Computed values

Bi2Ba5O2 [Cc], (110) face; r²SCAN; E_surf 0.5 J/m²
α-AlCaF5, (11-2) face; r²SCAN; E_surf 0.5 J/m²
Ga3O3N [R-3m], (10-10) surface; r²SCAN (remark: may be polar); E_surf 2.3 J/m²
TaGe [Pnma], (210) face; r²SCAN; E_surf 0.8 J/m²